Computed values

formula; space group; system; functional; remark; result
NiAs-type PtBi; -; -; r2SCAN meta-GGA; -; formation energy per atom -0.28 eV per atom
LiMg6ScO8; P4/mmm, no. 123; -; r²SCAN+U, scaled to measurement; -; Mn²⁺ emission energy (r2SCAN+U) 1.66 eV
PtSi29N40; P1, no. 1; (100) facet; r2SCAN meta-GGA; -; surface energy σ 2.30 J/m²
Sc4RhIn3; P4/mmm, no. 123; -; r2SCAN meta-GGA; the magnetic order is undecided; magnetic moment per atom 0.00 μB per atom
Zr4C3; C2/m, no. 12; dilute limit of W doping; r2SCAN meta-GGA; -; "enthalpy of dissolution per W atom 1.03 eV; solution energy of W referenced to its chemical potential at saturation 1.12 eV; volume change per W solute atom -6.5 Å^3"
antiperovskite Ca3SnO; Pm-3m; -; r2SCAN meta-GGA; with most of the surface rearranged; proportion of the equilibrium crystal habit covered by {001} faces 5 %
CaY2Ge4O12; P4/nbm, no. 125; -; HSE06 hybrid DFT; -; calculated band gap 5.29 eV
SnBr2; Pnma, no. 62; -; r²SCAN+rVV10; -; magnetic moment per atom 0.00 μB per atom
Na2CeMnO4; I-4m2, no. 119; neutral vacancy on the manganese sublattice (V_Mn), Mn-rich conditions; r²SCAN+U; -; ΔEf 1.90 eV
W3Cr5; Amm2, no. 38; (010) facet, non-spin-polarized; DFT (PBEsol); -; surface energy σ 3.39 J/m²
Ti3CrPt12; P4/mmm, no. 123; (114) facet; RPBE; -; "H adsorption energy (RPBE) -0.44 eV; S adsorption energy (RPBE) -1.624 eV; hydrogen adsorption energy minus sulfur adsorption energy calculated with the RPBE functional 1.19 eV"
BaRuP; P4/nmm, no. 129; -; r²SCAN+rVV10; -; cell volume per atom 26.9 A^3/atom